First-principles data

2H-CrSe2 | r²SCAN+rVV10 | magnetic moment 0.00 μB per atom
cubic Ti2FeCo in Fm-3m, no. 225 | r2SCAN | real dielectric function ε1(633 nm) 9.9 | imaginary part of the dielectric function at 633 nm 28
monoclinic C15H14FNO4 in Pc, no. 7 | r²SCAN+rVV10 | computed minimum direct band gap 4.24 eV
monoclinic Hf4CoCuAs2 in Pm, no. 6 | r2SCAN | magnetic moment 0.00 μB per atom
rhombohedral V6Mo in R-3, no. 148 | r2SCAN | real dielectric function ε1(633 nm) 1.9 | imaginary part of the dielectric function at 633 nm 25
TlV(SO4)2 in R-3 | r²SCAN+U | VBM offset between the two spin channels 1.12 eV | spin splitting between the conduction band edges 1.30 eV
tetragonal K2C2 in I4_1/acd, no. 142 | r²SCAN shifted to the HSE06 gap | n∞ 1.58 | clamped-ion dielectric permittivity ε(∞) 2.49 | refractive index at 589 nm 1.61 | Δn(λ → ∞) 0.084 | double refraction for 589 nm light 0.095 | νd 28
trigonal Zr4CNS2 in P-3m1, no. 164 | r2SCAN | G 107 GPa | E 266 GPa | Poisson coefficient 0.25 | ρ_calc 6.19 g/cm^3 | bulk modulus 174 GPa | universal elastic anisotropy (AU) 0.16
La4Zn2S in C2/m | r2SCAN | Bader partial charge averaged over La sites 1.08 e | Bader partial charge averaged over Zn sites -1.37 e | Bader partial charge averaged over S sites -1.58 e
orthorhombic Sc3MgC in Pmmm, no. 47 | r2SCAN | mean atomic volume 20.1 Å³/atom
KMgH3 in Pm-3m | r2SCAN | K 3p PDOS per atom integrated over occupied states 6.0 | VBM-referenced center of mass of the occupied K 3p partial DOS -12.79 eV | H 1s PDOS per atom integrated over occupied states 1.6 | VBM-referenced center of mass of the occupied H 1s partial DOS -1.87 eV
orthorhombic ordered Hf0.5Ti0.5B2 in Immm, no. 71 | r2SCAN | Bader partial charge averaged over Hf sites 1.70 e | Bader partial charge averaged over Ti sites 1.52 e | Bader partial charge averaged over B sites -0.80 e